Compound  Space group  Theory  Density [g/cm^3]  Cohesive energy Ec [eV/atom]  Density of states at the Fermi level [per eV per atom]
LaRhAlSi  Cmcm  DFT (r2SCAN)  6.15  5.34  0.587